DFT results

crystal, symmetry, case, lab value, method, remark, result
Mo₃B, No. 63, "B-site N (N_B), 1/6 substitution", -, GGA-PBE, -, length of lattice vector a 3.109 Å; b lattice parameter 9.227 Å; unit-cell parameter c 7.348 Å; average of the 8 shortest interatomic distances from the doping site 2.323 Å; relative change in volume per atom -0.684 %
ZnS, R3m, "neutral S vacancy (site 3 of 4), 32-atom cell, Zn-rich", -, GGA-PBEsol, -, formation energy 2.07 eV
WC-type VN, P-6m2, -, -, GGA-PBEsol, -, N(E) within ~0.4 eV of E_F 0.204 states/eV per atom
LiMg7, P-6m2, "(11-20) surface, 4.8 Å film", -, GGA-PBEsol, doubtful, N(E) within ~0.2 eV of E_F 0.581 states/eV per atom
RuNiSi₂, -, "(110) film, roughly 8 Å in thickness, outermost Ru sites occupied by Co", -, r2SCAN+rVV10, -, WF 5.06 eV
GeBi2Sb2Te7, P3m1, -, -, rev-vdW-DF2, -, length of lattice vector a 4.349 Å; unit-cell parameter c 23.68 Å
stishovite (SiO₂), No. 136, "(1 0 0) facet, 12.7-Å-thick slab", SiO2 (phase not stated): mean surface energy = 0.307 J/m² (silica), r2SCAN+D3(BJ), doubtful: it includes the strain energy of another functional's geometry, surface energy 1.66 J m-2
Cd(0 0 1) slab, No. 139, 13.0-Å-thick slab, -, LDA, -, N(E) within ~0.2 eV of E_F 0.400 states/eV per atom